First-principles data

We ran HSE06-D3(BJ)//r²SCAN+rVV10 on the reaction O-H* + O-SnI3* → (O)2SnI2* + HI (later ligand exchange; following O-H* + SnI4 → O-SnI3* + HI; the grafted Sn is bonded to one O of the surface) on amorphous SiO2 with 4.1 OH per nm² (1.45 nm² cell) (remark: one patch of a glass that a learned potential made) and found that its calculated gap of the thin slab with its surface states (before the step) is 3.74 eV, its highest occupied level of the slab (before the step, relative to vacuum) is -7.79 eV, its lowest unoccupied level of the slab (before the step, relative to vacuum) is -4.05 eV, its calculated gap of the thin slab with its surface states (after the step, with any gaseous product gone) is 4.12 eV, its highest occupied level of the slab (after the step, with any gaseous product gone, relative to vacuum) is -7.92 eV and its lowest unoccupied level of the slab (after the step, with any gaseous product gone, relative to vacuum) is -3.80 eV. We ran HSE06-D3(BJ)//r²SCAN+rVV10 on the etch step (*N)2SiF2 + H(g) → (*N)SiF2• + *NH (H• breaking the Si-N back bond, from the N side; once the site has reacted with 1 HF; the site also has a dative bond to *NH2) on F/NH-terminated β-Si3N4(0001) (6.0 F/nm², 6.0 NH/nm²) (in-plane cell area of 1.50 nm²) (remark: its electronic state is in doubt; one edge is a state of the slab's back) and found that its calculated gap of the thin slab with its surface states (after the step, with any gaseous product gone) is 0.06 eV.